Computed values

With r2SCAN, we obtain for zinc arsenate (Zn3(AsO4)2) in #14 a Fröhlich coupling constant α for electrons of 2.40, an electron-polaron binding energy Eb of 110 meV, an electron polaron effective mass of 0.57 m_e, a Fröhlich coupling constant α for holes of 5.97 and an effective LO phonon energy ħω_LO of 45 meV.

Calculations on Ba2VN3 in #64 with r2SCAN (remark: without LO-TO splitting) yield an ω_max(Γ) of 913 cm⁻¹.

With PBEsol + spin-orbit coupling, we obtain for ZrGeSb in P4/nmm a Tc (μ* = 0.10) of 0.14 K and a Tc (μ* = 0.16) of 0.00 K.

With r2SCAN+rVV10, we obtain for InGeTe3 in #148 a one-dimensional rms displacement of In atoms at 298 K of 0.138 Å, a one-dimensional rms displacement of Ge atoms at 298 K of 0.119 Å and a one-dimensional rms displacement of Te atoms at 298 K of 0.123 Å.